Simulation summary

crystal, symmetry, method, result
Fr2NaEuF6, "Fm-3m, No. 225", DFT (r2SCAN), occupation n_5d per Eu atom 1.1; band center ε_5d − E_VBM of occupied Eu states -3.33 eV; occupation n_4f per Eu atom 6.1; band center ε_4f − E_VBM of occupied Eu states -0.62 eV; occupation n_2p per F atom 5.7; band center ε_2p − E_VBM of occupied F states -2.34 eV
C6H9BrN4O, "P-1, No. 2", r2SCAN+rVV10, electric field gradient (EFG) Vzz at oxygen nuclei -13.7 ×10²¹ V/m²; O quadrupolar asymmetry parameter ηQ 0.79; unsigned quadrupole coupling constant (QCC) of O 8.45 MHz; max. NQR freq. (O) 2.31 MHz; electric field gradient (EFG) Vzz at bromine nuclei -6.51 ×10²¹ V/m²; Br quadrupolar asymmetry parameter ηQ 0.77